First-principles data

Compound, Symmetry, Method, Mean Bader atomic volume of calcium [Å^3], Mean Bader atomic volume of palladium [Å^3], Mean Bader atomic volume of gallium [Å^3]
CaPd6Ga12, R-3m, r2SCAN, 15.8, 19.3, 16.0